With PBEsol on HSE06 geometries, we obtain for the Zn$_{Al}$-Li$_{Al}$ complex in wurtzite AlN (charge -1, spin 1, about Cs symmetry, nucleus: Al with 4 N at 1.87 to 1.91 Å, 1.91 Å from the atom with the most spin) (remark: the isotropic part lacks core polarization) a ²⁷Al isotropic hyperfine coupling constant of -9.10 MHz and a ²⁷Al dipolar hyperfine coupling b (A$_{∥}$ = a$_{iso}$ + 2b) of 0.46 MHz.